Calculated properties

| crystal | space group | system | method | remark | result |
|---|---|---|---|---|---|
| La3NiInS7 | P63 | at 300 K | r2SCAN | - | lattice contribution to the thermal conductivity 1.2 W m⁻¹ K⁻¹; isotopically pure lattice thermal conductivity 1.2 W m⁻¹ K⁻¹; lattice thermal conductivity κL for 100 nm grains 0.92 W m⁻¹ K⁻¹; phonon thermal diffusivity Dph 0.76 mm²/s; volumetric specific heat at constant volume 1.63 MJ/(m³ K); anharmonic phonon line width in % of frequency (heat-capacity-weighted average) 2.8 |
| RbLaMo2O8 | P4/nnc | at 600 K | r2SCAN | - | lattice contribution to the thermal conductivity 1.1 W m⁻¹ K⁻¹; isotopically pure lattice thermal conductivity 1.1 W m⁻¹ K⁻¹; lattice thermal conductivity κL for 100 nm grains 1.1 W m⁻¹ K⁻¹; phonon thermal diffusivity Dph 0.49 mm²/s; volumetric specific heat at constant volume 2.31 MJ/(m³ K); anharmonic phonon line width in % of frequency (heat-capacity-weighted average) 6.1 |
| alpha-strontium dibromide | - | at 300 K | r2SCAN+rVV10 | - | lattice contribution to the thermal conductivity 0.59 W m⁻¹ K⁻¹; isotopically pure lattice thermal conductivity 0.59 W m⁻¹ K⁻¹; lattice thermal conductivity κL for 100 nm grains 0.55 W m⁻¹ K⁻¹; phonon thermal diffusivity Dph 0.46 mm²/s; volumetric specific heat at constant volume 1.28 MJ/(m³ K); anharmonic phonon line width in % of frequency (heat-capacity-weighted average) 5.2 |
| MnGa4O8 | C2/m | at 600 K | r2SCAN+U | - | lattice contribution to the thermal conductivity 8.0 W m⁻¹ K⁻¹; isotopically pure lattice thermal conductivity 8.0 W m⁻¹ K⁻¹; lattice thermal conductivity κL for 100 nm grains 5.7 W m⁻¹ K⁻¹; phonon thermal diffusivity Dph 2.3 mm²/s; volumetric specific heat at constant volume 3.47 MJ/(m³ K); anharmonic phonon line width in % of frequency (heat-capacity-weighted average) 2.8 |
| AgCd2GaTe4 | I-42m, tetragonal | at 300 K | r2SCAN+rVV10 | - | κL along a 2.0 W m⁻¹ K⁻¹; κL,b 2.0 W m⁻¹ K⁻¹; c-axis phonon thermal conductivity kph 2.1 W m⁻¹ K⁻¹ |
| Y2CoPdO6 | P21/c | at 300 K | r2SCAN+U | - | κL along a 5.1 W m⁻¹ K⁻¹; κL,b 6.2 W m⁻¹ K⁻¹; c-axis phonon thermal conductivity kph 4.9 W m⁻¹ K⁻¹ |
| Ta2Sb2S7 | Imm2, orthorhombic | at 600 K | r2SCAN+rVV10 | - | lattice contribution to the thermal conductivity 1.4 W m⁻¹ K⁻¹; isotopically pure lattice thermal conductivity 1.4 W m⁻¹ K⁻¹; lattice thermal conductivity κL for 100 nm grains 1.1 W m⁻¹ K⁻¹; phonon thermal diffusivity Dph 0.91 mm²/s; volumetric specific heat at constant volume 1.58 MJ/(m³ K); anharmonic phonon line width in % of frequency (heat-capacity-weighted average) 4.2 |
| InIrO4 | P2_1/c, monoclinic | at 600 K | r2SCAN | - | κL along a 6.8 W m⁻¹ K⁻¹; κL,b 6.6 W m⁻¹ K⁻¹; c-axis phonon thermal conductivity kph 7.9 W m⁻¹ K⁻¹ |
| SrMo2O4(AsO4)2 | P21/c | at 300 K | r2SCAN | - | lattice contribution to the thermal conductivity 1.6 W m⁻¹ K⁻¹; isotopically pure lattice thermal conductivity 1.6 W m⁻¹ K⁻¹; lattice thermal conductivity κL for 100 nm grains 1.4 W m⁻¹ K⁻¹; phonon thermal diffusivity Dph 0.73 mm²/s; volumetric specific heat at constant volume 2.13 MJ/(m³ K); anharmonic phonon line width in % of frequency (heat-capacity-weighted average) 2.6 |
| Ca3SeS2 | P-3m1, trigonal | at 600 K | r2SCAN | - | κL along a 5.0 W m⁻¹ K⁻¹; κL,b 5.0 W m⁻¹ K⁻¹; c-axis phonon thermal conductivity kph 4.2 W m⁻¹ K⁻¹ |
| Ba2P7I | P2_1/m, monoclinic | at 300 K | r2SCAN+rVV10 | - | lattice contribution to the thermal conductivity 1.4 W m⁻¹ K⁻¹; isotopically pure lattice thermal conductivity 1.4 W m⁻¹ K⁻¹; lattice thermal conductivity κL for 100 nm grains 1.1 W m⁻¹ K⁻¹; phonon thermal diffusivity Dph 1.0 mm²/s; volumetric specific heat at constant volume 1.38 MJ/(m³ K); anharmonic phonon line width in % of frequency (heat-capacity-weighted average) 1.5 |
| CaPtTeO6 | P312, trigonal | at 300 K | r2SCAN | - | κL along a 19 W m⁻¹ K⁻¹; κL,b 19 W m⁻¹ K⁻¹; c-axis phonon thermal conductivity kph 5.5 W m⁻¹ K⁻¹ |
| NiHfF6 | R-3, rhombohedral | at 600 K | r2SCAN+U | - | lattice contribution to the thermal conductivity 2.3 W m⁻¹ K⁻¹; isotopically pure lattice thermal conductivity 2.3 W m⁻¹ K⁻¹; lattice thermal conductivity κL for 100 nm grains 2.1 W m⁻¹ K⁻¹; phonon thermal diffusivity Dph 0.81 mm²/s; volumetric specific heat at constant volume 2.79 MJ/(m³ K); anharmonic phonon line width in % of frequency (heat-capacity-weighted average) 7.8 |
| SrCoAs2O7 | P2_1/c, monoclinic | at 600 K | r2SCAN+U | - | κL along a 1.5 W m⁻¹ K⁻¹; κL,b 1.5 W m⁻¹ K⁻¹; c-axis phonon thermal conductivity kph 1.4 W m⁻¹ K⁻¹ |
| MgZnSe2 | Pna21 | at 300 K | r2SCAN+rVV10 | - | lattice contribution to the thermal conductivity 11 W m⁻¹ K⁻¹; isotopically pure lattice thermal conductivity 12 W m⁻¹ K⁻¹; lattice thermal conductivity κL for 100 nm grains 5.1 W m⁻¹ K⁻¹; phonon thermal diffusivity Dph 7.0 mm²/s; volumetric specific heat at constant volume 1.59 MJ/(m³ K); anharmonic phonon line width in % of frequency (heat-capacity-weighted average) 0.89 |
| betaII-dilithium manganese silicate | - | at 300 K | r2SCAN+U | - | lattice contribution to the thermal conductivity 10 W m⁻¹ K⁻¹; isotopically pure lattice thermal conductivity 10 W m⁻¹ K⁻¹; lattice thermal conductivity κL for 100 nm grains 6.1 W m⁻¹ K⁻¹; phonon thermal diffusivity Dph 3.8 mm²/s; volumetric specific heat at constant volume 2.71 MJ/(m³ K); anharmonic phonon line width in % of frequency (heat-capacity-weighted average) 1.3 |
| Ni2FePdO6 | R3 | at 600 K | r2SCAN+U | metallic, and in good metals electrons carry most of the heat; the lattice part leaves out scattering by electrons, so may be too high | κL along a 6.8 W m⁻¹ K⁻¹; κL,b 6.8 W m⁻¹ K⁻¹; c-axis phonon thermal conductivity kph 6.9 W m⁻¹ K⁻¹ |
| K2NaGaP2 | Ibam | at 300 K | r2SCAN+rVV10 | - | lattice contribution to the thermal conductivity 2.6 W m⁻¹ K⁻¹; isotopically pure lattice thermal conductivity 2.6 W m⁻¹ K⁻¹; lattice thermal conductivity κL for 100 nm grains 2.0 W m⁻¹ K⁻¹; phonon thermal diffusivity Dph 1.7 mm²/s; volumetric specific heat at constant volume 1.56 MJ/(m³ K); anharmonic phonon line width in % of frequency (heat-capacity-weighted average) 1.9 |
| beta-titanium(III) bromide | P6_3/mcm, hexagonal | at 600 K | r2SCAN+U+rVV10 | - | c-axis phonon thermal conductivity kph 4.1 W m⁻¹ K⁻¹ |
| Ba3In2(PO4)4 | P2_1/c, monoclinic | at 300 K | r2SCAN | - | lattice contribution to the thermal conductivity 1.4 W m⁻¹ K⁻¹; isotopically pure lattice thermal conductivity 1.5 W m⁻¹ K⁻¹; lattice thermal conductivity κL for 100 nm grains 1.2 W m⁻¹ K⁻¹; phonon thermal diffusivity Dph 0.72 mm²/s; volumetric specific heat at constant volume 2.02 MJ/(m³ K); anharmonic phonon line width in % of frequency (heat-capacity-weighted average) 2.8 |
| LaV(PO4)2 | C2, monoclinic | at 600 K | r2SCAN+U | - | κL along a 1.7 W m⁻¹ K⁻¹; κL,b 2.3 W m⁻¹ K⁻¹; c-axis phonon thermal conductivity kph 1.5 W m⁻¹ K⁻¹ |
| indium orthotantalate | C2/m, monoclinic | at 600 K | r2SCAN | - | lattice contribution to the thermal conductivity 3.5 W m⁻¹ K⁻¹; isotopically pure lattice thermal conductivity 3.5 W m⁻¹ K⁻¹; lattice thermal conductivity κL for 100 nm grains 2.8 W m⁻¹ K⁻¹; phonon thermal diffusivity Dph 1.3 mm²/s; volumetric specific heat at constant volume 2.68 MJ/(m³ K); anharmonic phonon line width in % of frequency (heat-capacity-weighted average) 5.1 |
| HfZr2Ni4Bi2Sb2 | I-42m | at 600 K | r2SCAN | - | lattice contribution to the thermal conductivity 3.3 W m⁻¹ K⁻¹; isotopically pure lattice thermal conductivity 3.3 W m⁻¹ K⁻¹; lattice thermal conductivity κL for 100 nm grains 2.4 W m⁻¹ K⁻¹; phonon thermal diffusivity Dph 1.7 mm²/s; volumetric specific heat at constant volume 1.98 MJ/(m³ K); anharmonic phonon line width in % of frequency (heat-capacity-weighted average) 1.4 |
| BaAu2SnSeS3 | P1, triclinic | at 300 K | r2SCAN+rVV10 | - | lattice contribution to the thermal conductivity 0.94 W m⁻¹ K⁻¹; isotopically pure lattice thermal conductivity 0.94 W m⁻¹ K⁻¹; lattice thermal conductivity κL for 100 nm grains 0.74 W m⁻¹ K⁻¹; phonon thermal diffusivity Dph 0.64 mm²/s; volumetric specific heat at constant volume 1.46 MJ/(m³ K); anharmonic phonon line width in % of frequency (heat-capacity-weighted average) 3.2 |
| AlCr3VS8 | R3m | at 300 K | r2SCAN | - | κL along a 8.5 W m⁻¹ K⁻¹; κL,b 8.5 W m⁻¹ K⁻¹; c-axis phonon thermal conductivity kph 7.4 W m⁻¹ K⁻¹ |
| CuSbS3 | R-3, rhombohedral | at 300 K | r2SCAN+rVV10 | - | κL along a 18 W m⁻¹ K⁻¹; κL,b 18 W m⁻¹ K⁻¹; c-axis phonon thermal conductivity kph 2.3 W m⁻¹ K⁻¹ |
| MgCoFe4O8 | R3m, rhombohedral | at 600 K | r2SCAN+U | - | κL along a 8.7 W m⁻¹ K⁻¹; κL,b 8.7 W m⁻¹ K⁻¹; c-axis phonon thermal conductivity kph 8.0 W m⁻¹ K⁻¹ |
| Fe2PdO5 | C2/c, monoclinic | at 600 K | r2SCAN+U | - | κL along a 4.6 W m⁻¹ K⁻¹; κL,b 5.0 W m⁻¹ K⁻¹; c-axis phonon thermal conductivity kph 5.3 W m⁻¹ K⁻¹ |
| Mg4B6O12S | I-43m, cubic | at 600 K | r2SCAN | - | lattice contribution to the thermal conductivity 8.5 W m⁻¹ K⁻¹; isotopically pure lattice thermal conductivity 8.6 W m⁻¹ K⁻¹; lattice thermal conductivity κL for 100 nm grains 5.9 W m⁻¹ K⁻¹; phonon thermal diffusivity Dph 2.5 mm²/s; volumetric specific heat at constant volume 3.47 MJ/(m³ K); anharmonic phonon line width in % of frequency (heat-capacity-weighted average) 2.4 |
| Li2BaMnV2O8 | P-3, trigonal | at 600 K | r2SCAN+U | - | lattice contribution to the thermal conductivity 1.8 W m⁻¹ K⁻¹; isotopically pure lattice thermal conductivity 1.8 W m⁻¹ K⁻¹; lattice thermal conductivity κL for 100 nm grains 1.6 W m⁻¹ K⁻¹; phonon thermal diffusivity Dph 0.59 mm²/s; volumetric specific heat at constant volume 3.04 MJ/(m³ K); anharmonic phonon line width in % of frequency (heat-capacity-weighted average) 5.6 |
| Ag2Zn2TeO6 | C2/m, monoclinic | at 300 K | r2SCAN | - | lattice contribution to the thermal conductivity 5.5 W m⁻¹ K⁻¹; isotopically pure lattice thermal conductivity 5.6 W m⁻¹ K⁻¹; lattice thermal conductivity κL for 100 nm grains 3.6 W m⁻¹ K⁻¹; phonon thermal diffusivity Dph 2.3 mm²/s; volumetric specific heat at constant volume 2.37 MJ/(m³ K); anharmonic phonon line width in % of frequency (heat-capacity-weighted average) 4.2 |
| ordered BaTe0.5Se0.5 | R-3m, rhombohedral | at 300 K | r2SCAN+rVV10 | - | κL along a 5.4 W m⁻¹ K⁻¹; κL,b 5.4 W m⁻¹ K⁻¹; c-axis phonon thermal conductivity kph 6.2 W m⁻¹ K⁻¹ |